Computed values

Crystal; Case; Method; Remark; Result
Si(CH₃)(OH)* fragmentation step giving CH₃* + SiOH* on an Mo(110) slab; -; optB88-vdW//rev-vdW-DF2; not checked against measurements; reaction energy relative to isolated adsorbed species, without coadsorbate interactions -0.37 eV
amorphous SiO2 with 4.1 OH per nm²; reaction O-H* + WCl5 → O-WCl4* + HCl, 1.45 nm² cell; r2SCAN+rVV10; "not checked against measurements; one patch of a glass that a learned potential made; the slab has a lower form"; "ΔE, separated reactants → adsorbed products -0.67 eV; ΔE, separated reactants → separated products -0.64 eV; reaction energy from the separated reactants to the separated products, with the surface annealed -0.79 eV; energy required to desorb the gaseous product 0.02 eV"
the reaction SiI2* → SiI* + I* on Ru/Si-terminated CsCl-type RuSi(110); -; RPBE//rev-vdW-DF2; not checked against measurements; reaction energy relative to isolated adsorbed species, without coadsorbate interactions -0.69 eV
CHC(CF₃)O(a) → CHC(CF₂)O(a) + F(a) on the Cu(111) facet; -; optB88-vdW//rev-vdW-DF2; not checked against measurements; reaction energy relative to isolated adsorbed species, without coadsorbate interactions 0.75 eV
decomposition of SiClOH* to OH* + SiCl* on the Si-terminated (10-11) facet of hexagonal-phase MoSi₂; -; optB88-vdW//rev-vdW-DF2; not checked against measurements; reaction energy relative to isolated adsorbed species, without coadsorbate interactions -0.23 eV
amorphous Si3N4 with 4.3 NH2 and 4.3 NH per nm²; reaction N-H* + Hf(NMe2)4 → N-Hf(NMe2)3* + HNMe2 (first ligand exchange), 1.16 nm² surface cell; RPBE//r2SCAN+rVV10; "not checked against measurements; one patch of a glass that a learned potential made"; reaction energy ΔE, separated reactants → separated products, at the most favorable site found 0.88 eV
Ru(0001) (clean surface); "reaction [C2H3O2]* + TiCl4 → Cl* + [C2H3O2]TiCl3* at a full inhibitor layer of acetic acid (bound by AcOH → C2H3O2* + ½ H2; 7.6 per nm²), 1.57 nm² supercell"; rev-vdW-DF2//r2SCAN+rVV10; "not checked against measurements; a chelated product may be lower; a product has no bond to the surface, and might desorb"; ΔE, separated reactants → adsorbed products -1.05 eV
the reaction CH3OH* → CH2OH* + H* on Ir(111) precovered with 13.6 F per nm²; 1.03 nm² cell; rev-vdW-DF2; not checked against measurements; reaction energy relative to isolated adsorbed species, without coadsorbate interactions 0.00 eV
reaction Ti(N(CH3)2)2(NH2)(Cp)* → Ti(N(CH3)2)2Cp(NH)* + H* on N/Ti-terminated TiN(100); -; optB88-vdW//rev-vdW-DF2; this method puts whole depositions too far uphill; reaction energy relative to isolated adsorbed species, without coadsorbate interactions 0.33 eV
otherwise H-covered Si(001)-2×1; reaction Cl* + H* → HCl(g) (recombinative desorption) with one atom from each of two neighbouring top atoms that aren't dimerised (SiH-Cl and SiH-H), 2.36 nm² cell; rev-vdW-DF2//r2SCAN+rVV10; not checked against measurements; "overall reaction energy, products separated 0.89 eV; energy change of reaction up to the adsorbed products 0.77 eV; energy of desorption of the gaseous product 0.12 eV"
the reaction Ir(C2H4)* → Ir* + C2H4* on Al/Ir-terminated IrAl(110); -; r2SCAN+rVV10//rev-vdW-DF2; this method puts whole depositions too far uphill; reaction energy relative to isolated adsorbed species, without coadsorbate interactions 0.42 eV
acac* + CH₃CH₂OH* → Hacac* + CH₃CH₂O* on Ni(111); Hacac: acetylacetone (enol), acac: acetylacetonate; RPBE//rev-vdW-DF2; not checked against measurements; reaction energy relative to isolated adsorbed species, without coadsorbate interactions -0.07 eV